At the r2SCAN+rVV10 level, orthorhombic BaYCuO3 (barium yttrium copper oxide) (space group Pbcm) shows a theoretical density of 5.32 g/cm^3, an E_hull (compound itself excluded from the hull) of 66 meV/atom and an E_coh of 5.92 eV per atom.
According to r2SCAN, SrVO3F (space group P21/c) has a theoretical density of 3.82 g/cm^3, an E_hull (compound itself excluded from the hull) of 42 meV/atom and an E_coh of 5.78 eV per atom.
According to r2SCAN, orthorhombic Ta4B3 (tantalum boride) (space group Pmmn) has a theoretical density of 14.67 g/cm^3, an E_hull (compound itself excluded from the hull) of 14 meV/atom, an E_coh of 7.97 eV per atom and a DOS at the Fermi level of 0.22 per eV per atom.
At the r2SCAN+rVV10 level, InSnSb (space group I-4m2) shows a theoretical density of 5.58 g/cm^3, an E_hull (compound itself excluded from the hull) of 123 meV/atom, an E_coh of 2.98 eV per atom and a DOS at the Fermi level of 0.14 per eV per atom.
According to r2SCAN+rVV10, orthorhombic Nb2SeO6 (space group Cmm2) has a theoretical density of 4.35 g/cm^3, an E_hull (compound itself excluded from the hull) of 128 meV/atom and an E_coh of 5.99 eV per atom.
According to r2SCAN, monoclinic W2MoN5 (tungsten molybdenum nitride) (space group Cm) has a theoretical density of 10.78 g/cm^3.
At the r2SCAN level, monoclinic LuMnSiO5 (space group C2/c) shows a theoretical density of 6.33 g/cm^3, an E_hull (compound itself excluded from the hull) of 44 meV/atom and an E_coh of 6.31 eV per atom.
According to r2SCAN, tetragonal Mg2Cr5C3 (magnesium chromium carbide) (space group I4/mmm) has a theoretical density of 4.95 g/cm^3, an E_hull (compound itself excluded from the hull) of 176 meV/atom, an E_coh of 4.20 eV per atom and a DOS at the Fermi level of 0.43 per eV per atom.